Calculated properties

compound; system; theory; remark; quadrupole coupling C_Q of ¹⁷O [MHz]
InGaZnO4 (amorphous); "O atom (bonded to 3 In and 1 Ga; 2.85 Å from the defect) at interstitial H (charge -1; as a hydroxyl; nearest metals Ga at 2.6 Å, Zn at 2.6 Å, Zn at 2.8 Å, In at 2.9 Å and In at 3.1 Å)"; HSE06 on r2SCAN geometries; "such values missed their lab check; a learned potential made the glass; metals trap two of the electrons, and in HSE06 such forms are almost never as stable as charge +1"; 2.76